Simulation summary

DFT (PBE) predicts that the (010) surface of TaTiO4 (space group Cmmm) (6.8 Å film) has a largest on-site spin moment of 0.553 Bohr magnetons. DFT (PBE) predicts that the (100) face of VO2(R) (d_slab = 4.6 Å) has a work function Φ of 5.54 eV. Measurements on VO2 (P21/c) find a work function of 4.81 eV. DFT-LDA gives the (110) surface of NiCuAl (space group I4mm) (12.3 Å film) (remark: doubtful: it includes the strain energy of another functional's geometry) a surface formation energy of 1.98 J/m². SevenNet-l3i5 (machine-learned potential) gives the hexagonal Mo3TlTe3(0001) surface (space group P6_3/m, hexagonal) (d_slab = 9.2 Å) a surface formation energy of 0.58 J/m². DFT-LDA gives HfSnS2Se2 (space group C2/m) a calculated band gap of 0.00 eV. WC predicts that orthorhombic Cd3S2Se (space group Imm2, orthorhombic) has a calculated largest E_g near the Fermi energy of 0.674 eV and a calculated energy gap between occupied and unoccupied states of 0.674 eV. DFT-LDA gives orthorhombic RuAsP (space group Pmn2_1, orthorhombic) (remark: doubtful: it includes the strain energy of another functional's geometry) an enthalpy of formation of -0.55 eV per atom. PET-OMAD-S (machine-learned potential) gives the tetragonal TiNbN2(001) surface (space group I4_1/amd, tetragonal) (d_slab = 6.4 Å) a surface formation energy of 1.09 J/m². PBE+D3(BJ) predicts that monoclinic InBiSb6Te12 (space group Pm, monoclinic) has an avg. distance from Bi to its 6 NNs of 3.119 Å and an avg. distance from In to its 6 NNs of 3.033 Å. HSE06 hybrid DFT predicts that the rutile-type ZrO2(001) surface (d_slab = 8.1 Å) has a calculated band gap of 4.60 eV. Measurements on bulk ZrO2 (phase not stated) find a band gap of 5.8 eV. DFT (PBEsol) predicts that rhombohedral Nb2CN (space group R-3m, rhombohedral) has an a-axis lattice constant of 3.126 Å, a lattice constant c of 15.35 Å, a mass density of 8.126 g cm⁻³, an average nearest-neighbor distance of 2.188 Å and a shortest nearest-neighbor distance of 2.162 Å. PBE+D3 predicts that orthorhombic ordered In0.5Ga0.5As0.375P0.625 (space group Amm2, orthorhombic) (remark: doubtful: it includes the strain energy of another functional's geometry) has an enthalpy of formation of -0.31 eV per atom. PET-OMat-S (machine-learned potential) predicts that Ti on the Nb site (TiNb) in tetragonal ordered Ta0.5Nb0.5Al3 (space group P4/mmm, tetragonal) (on 1 of 4 sublattice sites) has a substitution energy of 0.09 eV. DFT (PBEsol) gives the fcc Cu(110) surface (d_slab = 8.9 Å) a DOS near E_F (about ±0.2 eV) of 0.285 states/eV per atom. DFT (PBE) predicts that orthorhombic MnCoF4 (space group Cmm2, orthorhombic) has an a-axis lattice constant of 6.831 Å, a b of 6.836 Å and a lattice constant c of 3.275 Å. DFT (PBE) gives the trigonal ordered CdS0.5Se0.5(11-20) surface (space group P3m1, trigonal) (d_slab = 6.3 Å) (remark: doubtful: it includes the strain energy of another functional's geometry) a surface formation energy of 0.28 J/m². DFT-LDA gives the (11-20) surface of IrCu (space group P-6m2) (4.0 Å film) a DOS near E_F (about ±0.2 eV) of 1.149 states/eV per atom. DFT-LDA predicts that the (100) surface of InCl (space group Cmcm) (6.4 Å film) has an E_vac − E_VBM of 5.48 eV. r2SCAN meta-GGA predicts that monoclinic Ge2Sb2Te5 (space group Cm, monoclinic) has an a-axis lattice constant of 13.54 Å, a b of 6.090 Å and a lattice constant c of 9.571 Å. B3LYP predicts that a neutral native Mo interstitial (Mo_i) in hexagonal ordered W0.5Mo0.5S2 (space group P-6m2, hexagonal) (24-atom supercell) has a calculated energy gap between occupied and unoccupied states of 0.000 eV. DFT-LDA predicts that the (100) surface of NaAg4Br5 (space group C2/m) (17.9 Å film) has a conduction band minimum below the vacuum level of 5.48 eV. r2SCAN meta-GGA gives Pb on the Sb site (PbSb) in ullmannite-type PdSbS (on 1 of 8 sublattice sites) a substitution energy of 0.05 eV. DFT (PBE) gives the (10-10) surface of 4H-Ag (space group P63/mmc) (5.1 Å film) an average nearest-neighbor distance of 2.865 Å, a slab thickness between the outermost nuclei of 3.534 Å and a shortest nearest-neighbor distance of 2.856 Å. DFT (PBE) gives the CdI2-type RhTe2(10-10) surface (d_slab = 13.5 Å) (remark: doubtful) a DOS near E_F (about ±0.2 eV) of 0.559 states/eV per atom.